crystal, space group, method, result
C12H16N6Zn, Fddd, r2SCAN+rVV10, nearest neighbours (N–H) 1.02 Å; nearest neighbours (C–H) 1.09 Å; nearest neighbours (C–N) 1.17 Å; nearest neighbours (C–C) 1.40 Å; nearest neighbours (Zn–N) 1.97 Å
Sn3Ni2Sc2, "Cmcm, No. 63", DFT (r2SCAN), nearest neighbours (Ni–Sn) 2.52 Å; nearest neighbours (Sc–Ni) 2.73 Å; nearest neighbours (Sc–Sn) 3.03 Å
SnCoY, "P-62m, No. 189", DFT (r2SCAN), nearest neighbours (Co–Sn) 2.70 Å; nearest neighbours (Y–Co) 2.93 Å
MgIr3B4, Cmcm, DFT (r2SCAN), nearest neighbours (B–B) 2.09 Å; nearest neighbours (Ir–B) 2.12 Å; nearest neighbours (Mg–B) 2.60 Å
TiZrY, "Pmmn, No. 59", DFT (r2SCAN), nearest neighbours (Zr–Ti) 2.94 Å; nearest neighbours (Y–Y) 3.23 Å
SnHfS2, "R-3m, No. 166", DFT (r2SCAN), nearest neighbours (Hf–S) 2.54 Å; nearest neighbours (Sn–S) 2.87 Å
MnAu3In, P21/m, DFT (r2SCAN), nearest neighbours (Mn–Au) 2.79 Å; nearest neighbours (Au–In) 2.84 Å
Sn3Mo4Ti2C3, "C2/c, No. 15", DFT (r2SCAN), nearest neighbours (Mo–C) 2.12 Å; nearest neighbours (Ti–C) 2.14 Å; nearest neighbours (Mo–Sn) 2.92 Å
Cu6PdNi, "P4/mmm, No. 123", DFT (r2SCAN), nearest neighbours (Cu–Cu) 2.50 Å; nearest neighbours (Ni–Cu) 2.50 Å; nearest neighbours (Pd–Cu) 2.56 Å
C8H16N2O6, "P21/c, No. 14", r2SCAN+rVV10, nearest neighbours (H–O) 0.98 Å; nearest neighbours (H–N) 1.04 Å; nearest neighbours (C–H) 1.09 Å; nearest neighbours (C–O) 1.25 Å
InPd12Mg3, "P4/mmm, No. 123", DFT (r2SCAN), nearest neighbours (Pd–Pd) 2.77 Å; nearest neighbours (Mg–Pd) 2.78 Å; nearest neighbours (Pd–In) 2.79 Å
Rb2NiPd2O6, C2/m, r2SCAN+U, nearest neighbours (Pd–O) 2.03 Å; nearest neighbours (Ni–O) 2.08 Å; nearest neighbours (Rb–O) 2.79 Å